Computed values

Compound, Space group, System, Functional, Remark, Result
amorphous InGaZnO_x (In/Ga/Zn molar ratio 2/3/1), -, "O atom (bonded to 2 In and 2 Ga; 3.76 Å from the defect) at an O vacancy holding one H (charge -1; as H on metal; the missing O was bonded to 1 In and 2 Ga; nearest metals Ga at 1.6 Å, Ga at 2.2 Å, In at 2.5 Å, Ga at 2.7 Å and Ga at 3.5 Å)", DFT (r2SCAN), "such values missed their lab check; a learned potential made the glass; it may ionize in a larger cell; metals trap two of the electrons, and in HSE06 such forms are almost never as stable as charge +1", nuclear quadrupole coupling constant C_Q of ¹⁷O 2.77 MHz; asymmetry parameter η of the electric field gradient tensor 0.81
amorphous In-Ga-Zn oxide (In:Ga:Zn = 1:3:2), -, "O atom (bonded to 2 Ga and 1 Zn; 3.39 Å from the defect) at interstitial H (charge -1; as H on metal; nearest metals Zn at 1.8 Å, In at 1.8 Å, Ga at 2.6 Å, Zn at 2.9 Å and Zn at 3.0 Å)", LAK on r2SCAN geometries, such values missed their lab check; a learned potential made the glass; usually not the lowest form at this charge, nuclear quadrupole coupling constant C_Q of ¹⁷O 5.03 MHz
defect complex of an oxygen vacancy and an added sulfur atom near the a-Al2O3/a-In3GaZn2O8 heterointerface, -, "z = 0.4 Å into amorphous Al2O3, with z = 0 at interface 1", hybrid DFT (HSE06), one site in one model, "net spin magnetic moment in charge state +2 0.00 μB; shortest interatomic distance from the S atom to a bonded neighbour, O, charge state +2 1.732 Å; IAO atomic charge of S for the defect in charge state +2 0.15 e"
amorphous SiO2 with 4.1 OH per nm², -, "Nb atom (bonded to 5 Cl, and to O of the surface) of intact adsorbed NbCl5, coverage 0.69 per nm²", r2SCAN+rVV10, "one small patch, and a learned potential made the glass; the surface is metastable, as it has a lower form", "smallest bond length d(Nb–Cl) 2.26 Å; maximum Nb–Cl bond length 2.42 Å; Nb–O bond length to the surface 2.28 Å; height along the surface normal, measured from the adsorbate-free slab's topmost heavy atom 2.2 Å"
β-Si3N4(0001) with 6.0 NH2 and 6.0 NH per nm², -, "band of the rock of CH3 bonded to O (2 modes per cell) at the reacting site after the step N-H* + Hf(MeCp)2Me(OMe) → N-Hf(MeCp)2(OMe)* + CH4, 1.5 nm² cell", DFT-PBEsol, "not checked against measurements; the product may have lower forms; rough, from few k-points", "integrated IR absorption intensity per cell, summed over both in-plane polarisations 9.0 km/mol"
a (001) superlattice of perovskite SrTiO3 and LaAlO3, -, "2 and 2 cation planes in turn, stress-free, space group P4bm, pseudocubic axes a ≤ b", PBEsol on r2SCAN+rVV10 geometries, this method missed its lab check, optical dielectric constant ε_opt (E ∥ a) 5.45; electronic dielectric constant ε∞ along b 5.45; ε^∞_cc 5.20
YF3(010), -, "reaction YCl* + F* + SiCl4(g) → YCl2* + SiFCl3(g) at a top Y atom (originally bonded to 8 F), 1.66 nm² cell", rev-vdW-DF2//r2SCAN+rVV10, not checked against measurements, ΔE_uptake of the ligand -0.32 eV
zinc-blende GaP, F-43m, "vacancy of Ga, charge -1, spin 1, about C3v symmetry, nucleus: P with 4 Ga at 2.36 to 2.39 Å, 3.91 Å from the atom with the most spin, mean of 6 alike", r2SCAN on HSE06 geometries, the isotropic part lacks core polarization, A_iso(³¹P) 19.7 MHz; b(³¹P) (A∥ = a + 2b) 8.30 MHz
RhCl3* + Al* → RhCl2* + AlCl* on Rh(111), -, -, harmonic transition-state theory on optB88-vdW//rev-vdW-DF2, "the same calculation in rev-vdW-DF2 missed its lab check on barriers; a lower minimum than the products' lies just after the saddle; no saddle, as the path falls straight to the products", "log10(k_rev/s⁻¹) at 300 °C, per site at unit coverages 4.7"
third transition state in the aqueous cleavage of the Si-N bond of Si(NH2)F2-NH2 (a cluster model of silicon nitride) by HF with H3O⁺, -, "3 further explicit waters, etchant at 1 mol/L, its parts already together, associative path; at this point: Si-O forms", ωB97M-V/SMD//B3LYP-D4, -, bond order (Wiberg) of the Si–N linkage to the departing fragment 0.54; q_IAO(central Si) 2.02 e; IAO partial charge of the leaving nitrogen atom -0.78 e; forming-bond Si–O Wiberg index 0.03
0.25 ML O(hcp)/Ru(0001)-(2×2), -, "surface Ru atom (bonded to H and 9 Ru, and to Si of the adsorbate; 1.1 Å below the adsorbate-free surface's top heavy atom) beside reacted SiH2I2 (split into HISi (on O and Ru), H (on Ru) and I (on Ru)), adsorption density 0.99 nm⁻²", RPBE ΔSCF on r2SCAN+rVV10 geometries, "its lab check passed, but had no case like this; other products may be lower", BE(Ru 3d5/2) relative to the Fermi edge with single-line experimental calibration 279.73 eV; Ru 3d5/2 binding energy shift relative to the substrate peak -0.27 eV
additional molybdenum atom in the amorphous Nb2O5 matrix, -, "q = 0 e, averaged over the simulation cells", PBEsol on r2SCAN geometries, not checked against measurements; a learned potential made the glass, energy barrier to migrate 10 Å from the most stable site 2.83 eV
clean MgO(100) surface, -, "O atom (bonded to C, and to Mg of the surface; O-C 1.16 Å, O-surface Mg 2.35 Å; one of 2 alike) of intact adsorbed W(CO)6, adsorption density 0.71 nm⁻²", HSE06 ΔSCF on r2SCAN+rVV10 geometries, "its lab check passed, but had no case like this", "O 1s BE (vs. E_vac of the adsorbate-free surface, one-point calibration to experiment) 537.34 eV; O 1s binding energy shift relative to the substrate peak 3.64 eV"
the reaction CHNH2* → CNH2* + H* on Si-terminated NbSi2(10-12), -, -, harmonic transition-state theory on optB88-vdW//rev-vdW-DF2, the same calculation in rev-vdW-DF2 missed its lab check on barriers; the surface itself rearranges, "log10(k1/s⁻¹), forward step, T = 200 °C 5.3; log10(k1/s⁻¹), forward step, T = 300 °C 6.7; log10(k1/s⁻¹), forward step, T = 400 °C 7.7; log10(k_rev/s⁻¹) at 300 °C, per site at unit coverages 5.7"
a free-standing (110) film of 5 cation layers cut from cubic (Fm-3m) HfO2, -, "bare, held to its symmetry", r2SCAN+rVV10, not checked against measurements; keeps its phase only while its symmetry is held, "layer-averaged cation Bader charge (cation layer 1 from the surface, mean of top and bottom) 2.61 e; layer-averaged cation Bader charge (cation layer 2 from the surface, mean of top and bottom) 2.69 e; layer-averaged cation Bader charge (cation layer 3 from the surface, mean of top and bottom) 2.70 e"
Si, -, "Sn_Si–F_i center, charge 0, spin 1/2, about Cs symmetry, nucleus: Si with 3 Si at 2.33 Å and 1 Sn at 2.51 Å, 2.51 Å from the atom with the most spin", hybrid DFT (HSE06), this charge is never the stable one; probably depends on the cell's size; the isotropic part lacks core polarization, isotropic part of the ²⁹Si hyperfine tensor -42.8 MHz; anisotropic ²⁹Si hyperfine constant b (A∥ = a + 2b) -3.44 MHz